bixbyite In2O3 (space group No. 206)
functional: hybrid DFT (HSE06)
remark: doubtful: it includes the strain energy of another functional's geometry
formation energy per atom: -1.63 eV atom⁻¹
measured: formation enthalpy -221.3 kcal/mol, or -1.919 eV/atom (298 K)

PdAuCuZn (space group No. 47)
functional: DFT (r2SCAN)
formation energy per atom: -0.32 eV atom⁻¹

MgSnZn2Te4 (space group No. 82)
functional: hybrid DFT (HSE06)
formation energy per atom: -0.51 eV atom⁻¹

BiSbSe3 (space group No. 10)
functional: rVV10
formation energy per atom: -0.32 eV atom⁻¹

BeZnSn2As4 (space group No. 121)
functional: DFT (LDA)
remark: doubtful: it includes the strain energy of another functional's geometry
formation energy per atom: -0.15 eV atom⁻¹

SbTlF6 (space group R-3)
functional: DFT (PBEsol)
formation energy per atom: -2.25 eV atom⁻¹

HfZr5In3N3 (space group No. 8)
functional: hybrid DFT (HSE06)
formation energy per atom: -1.16 eV atom⁻¹

LuScAu2O6 (space group No. 10)
functional: SevenNet-0 (machine-learned potential)
formation energy per atom: -1.85 eV atom⁻¹

Hf2Zr2O (space group No. 164)
functional: rMS-RPBEl
formation energy per atom: -0.92 eV atom⁻¹

GeSn2Se6 (space group No. 12)
functional: DFT (r2SCAN)
remark: doubtful: it includes the strain energy of another functional's geometry
formation energy per atom: -0.33 eV atom⁻¹

LuPd4In (space group No. 216)
functional: DFT (PBEsol)
formation energy per atom: -0.63 eV atom⁻¹

BaLuO2Cl (space group No. 99)
functional: DFT (r2SCAN)
formation energy per atom: -3.26 eV atom⁻¹

MgScCo4 (space group No. 216)
functional: PET-OMat-S (machine-learned potential)
formation energy per atom: -0.21 eV atom⁻¹

ZrRuAl (space group No. 63)
functional: DFT (r2SCAN)
formation energy per atom: -0.69 eV atom⁻¹

GaB2NSb2 (space group No. 156)
functional: hybrid DFT (HSE06)
remark: doubtful: it includes the strain energy of another functional's geometry
formation energy per atom: 0.17 eV atom⁻¹

HgSn4SeTe4 (space group No. 107)
functional: hybrid DFT (HSE06)
formation energy per atom: -0.24 eV atom⁻¹

TiPtAu (space group P4/nmm)
functional: AM05
formation energy per atom: -0.73 eV atom⁻¹

AlTaGe (space group No. 129)
functional: hybrid DFT (HSE06)
remark: doubtful: it includes the strain energy of another functional's geometry
formation energy per atom: -0.25 eV atom⁻¹

TiPdNiAl (space group No. 216)
functional: OFR2
formation energy per atom: -0.66 eV atom⁻¹

TiReSeTe3 (space group No. 156)
functional: DFT (r2SCAN)
remark: doubtful: it includes the strain energy of another functional's geometry
formation energy per atom: -0.34 eV atom⁻¹

Ca3NbO4 (space group No. 13)
functional: DFT (PBEsol)
formation energy per atom: -2.64 eV atom⁻¹

MgZr2Sn (space group No. 123)
functional: revTPSS
formation energy per atom: -0.38 eV atom⁻¹

Te3SeO8 (space group No. 6)
functional: SevenNet-0+D3(BJ) (machine-learned potential)
remark: doubtful: it relaxed to a cell whose proportions differ from the given one's by over 8%
formation energy per atom: -1.00 eV atom⁻¹

NaMgSb (space group No. 216)
functional: BEEF-vdW
formation energy per atom: -0.43 eV atom⁻¹